Crystal	Symmetry	Method	Remark	Result
CdAsP	P4322	r²SCAN+rVV10	-	mean atomic volume 23.4 A^3/atom
Au₂Tm	Imma	DFT-PBE	-	ΔHf -0.77 eV/atom
CoZn₃O₄	Pmn2₁	DFT (r2SCAN)	-	max. atomic moment 2.37 Bohr magnetons; μ_0M_s 0.00 T; magnitude of the spin polarization at the Fermi level 0.0 %; FM stabilisation energy against the most favourable competing order -36 meV per magnetic atom
CsBrCl	I4/mmm	DFT (r2SCAN)	-	total magnetic moment per atom 0.00 Bohr magnetons per atom
SrSi₂ (strontium disilicide)	P-3m1	DFT (r2SCAN)	-	total magnetic moment per atom 0.00 Bohr magnetons per atom
Cu₂KRbF₆	P4/mcc	DFT (r2SCAN)	-	theoretical density 4.43 g/cc; energy above the convex hull of competing phases 0 meV atom⁻¹; energy of cohesion 3.85 eV/atom
CdRaNa₂As₂	Pmc2₁	r²SCAN+rVV10	-	bulk modulus B 30 GPa
Pd₂KF₆	R-3	hybrid DFT (HSE06)	-	theoretical VBM–CBM gap 2.24 eV
Co₄LuB₄	P4₂/n	DFT (r2SCAN)	the magnetic order is undecided	total magnetic moment per atom 0.00 Bohr magnetons per atom
VNa₃Cl₆	P2₁/c	DFT-PBE	-	mean atomic volume 23.5 A^3/atom
Li₅AsTe	P6₃/mmc	r²SCAN+rVV10	-	total magnetic moment per atom 0.00 Bohr magnetons per atom
V₂Ti₂MgN₅	Pm	DFT (r2SCAN)	-	modulus of rigidity (G) 203 GPa; Young's modulus E 492 GPa